First-principles data

MgZn3Sn4As8 (P1) by PBEsol → G_VRH 27.84 GPa, E_Hill 71.92 GPa, VRH Poisson's ratio 0.292, polycrystalline longitudinal elastic wave velocity v_l 4.248 km/s, aggregate shear-wave velocity V_S 2.303 km/s, Debye temperature Θ_D from the average sound velocity 259.6 K